Calculated properties

Q: What does transition-state theory on r2SCAN+rVV10 give for MoF6 adsorbed on a full inhibitor layer of acetylacetone (enol) (bound by Hacac → C5H7O2* + ½ H2; 2.7 per nm²) on pristine W(110) (in-plane cell area 1.48 nm², pressure of the gas 10 Pa) (remark: not checked against measurements; each molecule is taken to wait as the bound ion; it binds more strongly between the inhibitors; the adsorbed precursor is ionized, so this holds only at about one per cell; with estimated vibrations)?
A: The common logarithm of the fraction of sites occupied by the intact molecule at equilibrium at 400 °C, disregarding reactions is -1.6.